Computed values

* O vacancy with added 2 H near the interface of SiO2 on Si(001) (model 3), 0.4 Å into the a-SiO2 from interface 1: HSE06 hybrid DFT (remark: one site in one model) net magnetic moment (spin only) in charge state 0 0.00 Bohr magnetons
* Ir(111) surface with a 1/4 ML (2×2) oxygen overlayer in fcc hollow sites, surface O atom (bonded to 3 Ir, and to Ga of the adsorbate; 0.1 Å above the adsorbate-free surface's top heavy atom) beside intact adsorbed GaCl3, adsorption density 0.98 nm⁻²: r²SCAN on r²SCAN+rVV10 geometries (remark: at best metastable, as a reacted form is lower) Bader atomic charge q(O) in the electronic ground state -1.02 e, final-state Bader charge of O, including the core-hole charge -0.73 e
* bilayer MoSSe along the AbA BcB → AbA CaC sliding path (bottom layer Se-Mo-S, top layer S-Mo-Se, read upward), -4% in-plane biaxial strain, sites labeled bottom to top, uppercase for anions and lowercase for cations: rev-vdW-DF2 (remark: not checked against measurements; sensitive to the choice of valence shells) shear domain wall energy (Frenkel-Kontorova model) 1.053 eV/nm, tensile domain-wall energy per unit length in the FK model 1.671 eV/nm, width of a tensile stacking boundary according to the Frenkel-Kontorova model 6.85 nm
* bare α-Al2O3 (1-102) substrate, C atom (in C5H7O2; bonded to H and 2 C) of reacted acetylacetone (enol) (split into C5H7O2 (on Al) and H (on O)), adsorption density 0.82 nm⁻²: PBEsol ΔSCF on r²SCAN+rVV10 geometries (remark: not checked against measurements; other products may be lower) C 1s core-level shift with respect to the C bound to H and 2 C atoms in gaseous Hacac -0.58 eV
* shorted capacitor of polar (Pca21) Hf0.5Zr0.5O2 (001) on Ti-ended TiN(111) and under Al(111), 8 cation planes thick, ordered alloy, rock-salt TiN and fcc Al strained to fit the film, abrupt single-domain model, polarization counted from cubic fluorite, polarized away from the top interface: PBEsol on r²SCAN+rVV10 geometries (remark: not checked against measurements; the top electrode is strained by up to 6.9%; an electrode reconstructed; the film became distorted at an interface) internal electric field along the film normal (positive along the polarization) -4.6 MV/cm
* the reaction CH3CH(CH3)OH* → CH3C(CH3)OH* + H* on Rh(111) precovered with 6.0 Cl per nm², 1.01 nm² cell: harmonic transition-state theory on r²SCAN+rVV10//rev-vdW-DF2 (remark: the same calculation in rev-vdW-DF2 missed its lab check on clean surfaces' barriers; the barrier may be too high, as the path starts above the reactants' lowest state; the barrier may be too low, as DFT didn't follow the whole path; the slab's lower magnetic state isn't used; may be too fast, as any rise to the separated fragments isn't counted) log10 of the forward rate coefficient in s⁻¹ at 200 °C 1.9, log10 of the forward rate coefficient in s⁻¹ at 300 °C 3.7, log10 of the forward rate coefficient in s⁻¹ at 400 °C 5.1
* H-terminated Ge(100)-(2×1) (one H per dimer atom), band of the umbrella of CH3 bonded to N (6 modes per cell) at the reacting site after the step Ge-H* + Hf(NMe2)4 → Ge-Hf(NMe2)3* + HNMe2, 1.3 nm² surface cell: r²SCAN+rVV10 (remark: not checked against measurements; the product may have lower forms) IR intensity per cell from the dynamic dipole normal to the surface 7.0 km/mol
* substitutional nitrogen (N_O) near the interface in an amorphous HfO2-on-InGa3Zn2O8 stack, both layers amorphous, d = 5.5 Å from interface 1 into a-HfO2, local coordination 4 × Hf: HSE06 hybrid DFT (remark: one site in one model; this method missed its lab check) isotropic N-14 hyperfine coupling constant of the atom with the largest spin density, charge state +3 25.6 MHz
* 3R-molybdenum disulfide, lead atom occupying a molybdenum lattice site: r²SCAN+rVV10 (remark: the spin is unsure) number of unpaired electrons in the -1 charge state 1, number of unpaired electrons in the -2 charge state 0.0, on-site magnetic moment of Pb in the -1 charge state, integrated over the PAW sphere 0.02 Bohr magnetons
* diffusion of the interstitial N along the (114)[1-10] symmetric tilt grain boundary in C11b WSi2: DFT (PBEsol) (remark: not checked against measurements) migration barrier Em, [1-10] direction 1.66 eV, migration barrier Em, [22-1] direction 1.66 eV, lowest activation energy for migration along the boundary minus that in the bulk 0.80 eV, migration barrier in the easiest direction minus the bulk's, plus the segregation energy -1.44 eV
* TiO2 in non-crystalline form, reaction Ti-O + HCl → Ti-Cl + H-O of one molecule with one Ti-O bond, single 1.92 Å bond picked for low TS energy, attacked Ti 5-fold coordinated by O, leaving O 3-fold coordinated by Ti with its other bonds at 101° and 131° to this one: r²SCAN+rVV10 (remark: this method missed its lab check on reaction energies; a learned potential made the glass; other bonds change too; the search is unsure in glasses with a metal; the attacked bond doesn't fully break) ΔrE relative to the infinitely separated molecule and glass, negative if exoergic -0.02 eV
* low-density a-InGaZnO4 model with ρ = 5.24 g·cm⁻³, O atom (bonded to 1 In and 2 Ga; 3.69 Å from the defect) at an O vacancy (charge +2; the missing O was bonded to 1 In and 2 Ga; nearest metals Ga at 2.0 Å, In at 2.6 Å, Zn at 2.8 Å, Ga at 2.8 Å and Ga at 3.2 Å): HSE06 on r²SCAN geometries (remark: such values missed their lab check; a learned potential made the glass; includes a lasting rearrangement of the glass) C_Q(¹⁷O) 5.46 MHz